Calculated properties

Calculations on Ti–N bond scission by HCl(aq) in the TiF3-NHTi(OH)3 cluster model of an oxidized Ti nitride surface (1 M pre-complexed etchant, +3 explicit H2O, new metal-ligand bond forms first) with LC-ωPBE-D3(BJ)/SMD//B3LYP-D4 (remark: this method missed its lab check; the metal has fewer neighbors than in many solids, so may react far more easily than its film; the metal may hold too few waters; ωB97M-V's barriers on metals are below measured ones; forms with a further bridge, which can be much lower, were left out) yield a Gibbs energy barrier at 25 °C (largest rise from the reactants or any minimum reached first) of 45.1 kJ/mol and a log10 of the Eyring rate per bond in s⁻¹ (25 °C, 1 mol/L of preassociated etchant) of 4.9.
Calculations on the cleavage of the In–O bond by aqueous F⁻ in the In(OH)2(H2O)-OIn(OH)2(H2O) cluster model of In2O3 (3 additional explicit waters, etchant concentration 1 mol/L, via initial coordination of the entering group to the metal) with ωB97M-V/C-PCM//B3LYP-D4 (remark: this method missed its lab check; the metal has fewer neighbors than in many solids, so may react far more easily than its film; the metal may hold too few waters; ωB97M-V's barriers on metals are below measured ones; forms with a further bridge, which can be much lower, were left out) yield a Gibbs energy barrier at 25 °C (largest rise from the reactants or any minimum reached first) of 38.3 kJ/mol and a log10 of the Eyring rate per bond in s⁻¹ (25 °C, 1 mol/L of etchant) of 6.1.
With ωB97M-V/C-PCM//B3LYP-D4, we obtain for the aqueous oxidation of the Si-Si bond of Si(SiH3)(OH)2-SiH3 (a cluster model of silicon) by HOCl (3 further explicit waters, etchant at 1 mol/L, an alternative to the lowest path found, multistep oxidation) (remark: this method missed its lab check; only the oxidant's O transfer was searched, and its Cl transfer may be much faster) a Gibbs energy barrier at 25 °C (largest rise from the reactants or any minimum reached first) of 93.4 kJ/mol.
Calculations on the aqueous cleavage of the Ga-O bond of Ga(OH)2(H2O)-OZn(OH)(H2O)2 (a cluster model of an oxide of In, Ga, Zn or Sn, such as IGZO or ITO) by oxalic acid (alternative path (not the lowest found) with the incoming ligand adding to the metal first, 3 extra explicit waters, 1 M etchant) with ωB97M-V/SMD//B3LYP-D4 (remark: this method missed its lab check; rough, as a constrained structure stands in for a saddle; the metal has fewer neighbors than in many solids, so may react far more easily than its film; the metal may hold too few waters; ωB97M-V's barriers on metals are below measured ones; forms with a further bridge, which can be much lower, were left out) yield a Gibbs energy barrier at 25 °C (largest rise from the reactants or any minimum reached first) of 66.3 kJ/mol.
Calculations on the oxidative attack of H2O2 on the Cd–Se bond of the Cd(OH)(H2O)2–SeH cluster model of CdSe in water (3 additional explicit water molecules, 1 M etchant, stepwise oxidation, alternative to the lowest pathway found) with PBE0-D3(BJ)/SMD//B3LYP-D4 (remark: this method missed its lab check; the vibrations don't confirm a saddle; the metal has fewer neighbors than in many solids, so may react far more easily than its film; the metal may hold too few waters; ωB97M-V's barriers on metals are below measured ones) yield a Gibbs energy barrier at 25 °C (largest rise from the reactants or any minimum reached first) of 102.3 kJ/mol.
Calculations on Si–O scission in Si(OH)F2-OH(aq) by F⁻(aq) (3 additional explicit waters, etchant concentration 1 mol/L, associative mechanism, alternative to the lowest-energy path located) with ωB97M-V/SMD//B3LYP-D4 (remark: this method missed its lab check) yield a Gibbs energy barrier at 25 °C (largest rise from the reactants or any minimum reached first) of 91.8 kJ/mol.
With PBE0-D3(BJ)/SMD//B3LYP-D4, we obtain for the aqueous cleavage of the Si-N bond of Si(OSi(OH)3)(OH)2-NHSiH3 (a cluster model of nitride with silica on it) by HO2⁻ (keeping its O-O bond) (3 additional explicit waters, etchant concentration 1 mol/L, associative mechanism, alternative to the lowest-energy path located) (remark: this method missed its lab check; ωB97M-V's Si-N barriers are far below those from measured etch rates) a Gibbs energy barrier at 25 °C (largest rise from the reactants or any minimum reached first) of 56.1 kJ/mol.
With ωB97M-V/C-PCM//B3LYP-D4, we obtain for the hydrolysis of the Si–O bond of Si(CH3)(OH)2-OH (a low-k organosilicate cluster model) in aqueous solution (extra explicit H2O: 3, medium: pure water, path: associative, not the lowest found) (remark: this method missed its lab check) a Gibbs energy barrier at 25 °C (largest rise from the reactants or any minimum reached first) of 122.2 kJ/mol.